First-principles data

r²SCAN, with a core hole predicts that hexagonal protactinium platinum phosphide PaPtP (space group P-6m2, No. 187) (element: Pt) has a mean Pt 4f7/2 core-level binding energy from core-hole calculations of 72.94 eV and a site-to-site spread in Pt 4f7/2 binding energy (max − min) of 0.00 eV.